In₂Al₂NPAs₂ in Pmm2
functional: WC
remark: doubtful: it includes the strain energy of another functional's geometry
excess enthalpy over a mechanical mixture of Pmm2 In₄NPAs₂ and Pmm2 Al₄NPAs₂: 35.58 meV/atom